{"formula": "wurtzite AlN", "case": "silicon–titanium complex (Si_Al–Ti_Al), charge +1, spin 1/2, about C1 symmetry, nucleus: N with 3 Al at 1.87 to 1.88 Å and 1 Ti at 2.06 Å, 2.06 Å from the atom with the most spin", "xc": "DD-PBE0 on HSE06 geometries", "isotropic ¹⁴N hfcc [MHz]": -2.94, "dipolar hyperfine coupling T of ¹⁴N (A∥ = A_iso + 2T) [MHz]": 1.26, "C_Q(¹⁴N) [MHz]": 0.42, "net spin within the atom's Voronoi cell [electrons]": 0.027}
{"formula": "wurtzite GaN", "sg": "P63mc", "case": "Ta on Ga's site, charge +1, spin 1/2, about Cs symmetry, nucleus: N with 3 Ga at 1.98 Å and 1 Ta at 2.05 Å, 2.05 Å from the atom with the most spin", "xc": "r²SCAN on HSE06 geometries", "remark": "in a test radical the isotropic part was over 25% off the all-electron value", "isotropic ¹⁴N hfcc [MHz]": -0.83, "dipolar hyperfine coupling T of ¹⁴N (A∥ = A_iso + 2T) [MHz]": 1.49}
{"formula": "h-BN", "case": "beryllium substitutional on boron (Be_B), at the measured lattice, charge 0, spin 1/2, about C2v symmetry, nucleus: N with 3 B at 1.44 to 1.45 Å, 4.24 Å from the atom with the most spin", "xc": "DD-PBE0 on HSE06 geometries", "isotropic ¹⁴N hfcc [MHz]": 1.86, "dipolar hyperfine coupling T of ¹⁴N (A∥ = A_iso + 2T) [MHz]": 2.18, "C_Q(¹⁴N) [MHz]": 0.24, "net spin within the atom's Voronoi cell [electrons]": 0.041}